Computed values

With PBEsol ΔSCF on r2SCAN+rVV10 geometries, we obtain for a surface Hf atom (bonded to 5 O and F, and to C of the adsorbate; 3.3 Å below the adsorbate-free surface's top heavy atom) beside intact adsorbed AlEt3 on amorphous HfO2 with 6.7 F per nm² (coverage 0.84 per nm²) (remark: its lab check passed, but had no case like this; one small patch, and a learned potential made the glass; the surface is metastable, as it has a lower form; its calibration, in a metal, may not carry over; less sure for a transition metal in a compound) a Hf 4f7/2 core ionization energy (relative to the vacuum level of the surface with no adsorbate, calibrated using one experimental peak) of 22.18 eV.